Calculated properties

crystal; symmetry; case; method; remark; E_surf [J m-2]
orthorhombic LaB₂N₃; C222₁; (001) facet, another cut; r2SCAN+rVV10; may be polar; 2.66
orthorhombic ScRhSi; Pnma; (100) facet; DFT-r2SCAN; -; 2.05
monoclinic TlBaOBr; C2/m; (100) facet; rev-vdW-DF2; -; 0.10
tetragonal Ti₂Ta; I4/mmm; (103) facet; DFT-PBE; -; 1.70
tetragonal Nb₅Si₃; I4/mcm; (110) facet; DFT-PBE; -; 2.50
trigonal CuZrTe₂; P3m1; (011̄2) facet; r2SCAN+rVV10; perhaps lowered by a distortion; 0.29
Heusler Ni₂HfAl; -; (111) facet, no spin; DFT-r2SCAN; -; 2.28
tetragonal LaRh₂B₂C; I4/mmm; (112) facet; DFT-r2SCAN; -; 1.55